{"formula": "Au2Sn2Sb", "sg": "Cmc21", "case": "(010) surface, 6.3 Å film", "xc": "DFT-r2SCAN", "average distance from each atom to its closest neighbor [angstrom]": 2.697, "distance between the top and bottom atomic planes of the slab [angstrom]": 5.327, "separation of the closest pair of atoms [angstrom]": 2.673}
{"formula": "(11-20) C3 N1 Nb2 Ti2 surface", "sg": "R-3m, rhombohedral", "case": "d_slab = 7.7 Å", "xc": "HISS", "WF [eV]": 3.71}
{"formula": "(11-20) Mg1 O3 Zn2 surface", "sg": "P-3m1, trigonal", "case": "d_slab = 9.0 Å", "xc": "optB88-vdW", "CBM depth below vacuum [eV]": 4.17}
{"formula": "K2MnHgCl6", "sg": "P-1", "case": "(110) surface, 7.2 Å film", "xc": "GAM", "remark": "not the ground state", "highest spin moment of any atom [Bohr magnetons]": 4.483}